Computed values

PBE gives layered perovskite Sr2RuO4 in I4/mmm a lattice constant a of 3.882 Å, a lattice parameter c of 12.92 Å, a volumetric mass density of 5.805 g/cm3, an average nearest-neighbor distance of 2.132 Å, a shortest center-to-vertex distance in the Ru coordination polyhedron of 1.941 Å and a longest Ru bond length in the first coordination shell of 2.098 Å. When it is measured, a = 3.873, c = 12.745 Å (K2NiF4 type) and the density is 5.911 g/cm³ (K2NiF4 type).

PBEsol predicts that LuPO4 (lutetium(III) phosphate) in P21/c has a volumetric mass density of 6.850 g/cm3, an average nearest-neighbor distance of 1.666 Å, a lattice constant a of 6.249 Å, a b-axis lattice constant of 6.689 Å, a lattice parameter c of 7.790 Å and a ∠(a, c) of the conventional cell of 126.5 °. Measurements on LuPO4 (I41/amd) find a density of 6.53 g/cm³.